DFT results

crystal  case  theory  remark  e²qQ/h for ²⁵Mg [MHz]  site spin magnetisation (Voronoi-cell integration) [electrons]
4H-SiC  defect pair of a Ga-on-Si substitution and a Mg-on-Si substitution, 4H polytype, charge 0, spin 3/2, on the hexagonal site of Si and the quasi-cubic site of Si, about Cs symmetry, nucleus: Mg with 4 C at 2.08 to 2.17 Å, part of the defect, 2.08 Å from the atom with the most spin  r²SCAN on HSE06 geometries  -  -2.39  0.136
periclase (MgO)  defect pair of a Li-on-Mg substitution and a Sc-on-Mg substitution, charge +1, spin 1/2, about Cs symmetry, nucleus: Mg with 6 O at 2.01 to 2.21 Å, 2.21 Å from the atom with the most spin  PBEsol on HSE06 geometries  HSE06, which gave the structure, may spread the hole too far  1.65  0.003
corundum (Al2O3)  defect pair of a Ge-on-Al substitution and a Mg-on-Al substitution, charge -1, spin 1/2, about C3 symmetry, nucleus: Mg with 6 O at 1.95 to 2.11 Å, part of the defect, 2.72 Å from the atom with the most spin  DD-PBE0 on HSE06 geometries  this charge is never the stable one  5.45  -0.001
h-BN  defect pair of a Mg-on-B substitution and a Si-on-B substitution, at the measured lattice, charge +1, spin 1/2, about C1 symmetry, nucleus: Mg with 4 N at 1.92 to 2.19 Å, part of the defect, 2.0 Å from the atom with the most spin  DD-PBE0 on HSE06 geometries  -  11.6  0.003